Calculated properties

| crystal | symmetry | case | theory | remark | result |
|---|---|---|---|---|---|
| Pca2_1 ZrO2 (110) slab in vacuum (8 cation layers) | - | polar axis [001], HCl-covered surfaces (1 HCl/37 Å² each) | r2SCAN on r2SCAN+rVV10 geometries | not checked against measurements | γ_surf (mean of both faces, relative to the crystal and free HCl at 0 K) 0.54 J/m²; energy with respect to the bulk monoclinic (P21/c) phase and isolated HCl at 0 K 205.4 meV per cation; bulk energy of the parent phase with respect to monoclinic P21/c bulk 50.0 meV per cation; E_ads per HCl on the clean slab (negative if exothermic) -2.593 eV |
| vacuum-separated HfO2 (010) slab containing 6 cation planes and constructed from the antipolar orthorhombic structure (space group Pbca) | - | hkl for a 10.0 × 5.2 × 5.0 Å cell, ε_biax = -3%, bare | r2SCAN on r2SCAN+rVV10 geometries | not checked against measurements | γ_surf (mean of both faces, relative to the equally strained crystal) 2.04 J/m²; ΔE vs. unstrained bulk m-phase (P21/c) 640.6 meV per cation; energy of the corresponding bulk at the same strain with respect to unstrained monoclinic (P21/c) bulk 137.8 meV per cation; size of the vacuum-level shift from one face to the other 0.00 eV |
| free-standing (110) film of 7 cation layers cut from zinc blende (F-43m) AlN | - | bare slab, Miller indices for a 4.4 × 4.4 × 4.4 Å cell | r2SCAN on r2SCAN+rVV10 geometries | not checked against measurements | γ_surf (mean of both faces) 2.55 J/m²; E − E_bulk(wurtzite, P63mc) 659.8 meV per cation; energy of the crystal that it was cut from relative to the bulk wurtzite (P63mc) phase 48.1 meV per cation; size of the vacuum-level shift from one face to the other 0.00 eV |
| a free-standing (111) film of 3 cation layers cut from monoclinic (P21/c) Hf0.5Zr0.5O2 | - | Hf and Zr in alternate planes, bare | PBEsol on r2SCAN+rVV10 geometries | not checked against measurements | γ_surf (mean of both faces) 1.32 J/m²; ΔE vs. bulk monoclinic (P21/c) 674.1 meV per cation; size of the vacuum-level shift from one face to the other 0.01 eV |
| unsupported ultrathin film of rutile-phase TiO2 (P42/mnm) consisting of 5 cation planes parallel to (100) | - | pristine surface | LDA on r2SCAN+rVV10 geometries | not checked against measurements | γ_surf (mean of both faces) 1.10 J/m²; size of the vacuum-level shift from one face to the other 0.00 eV |
| AlPd (201) | P213 | outer planes as cut: Al/Pd/Pd/Pd at depths of 0.0/0.2/0.4/0.8 Å | optB88-vdW//rev-vdW-DF2 | not checked against measurements | γ_surf (at mid-range chemical potentials) 1.91 J/m² |
| Rh (211) | Fm-3m | - | r2SCAN+rVV10//rev-vdW-DF2 | not checked against measurements | γ_surf 3.03 J/m² |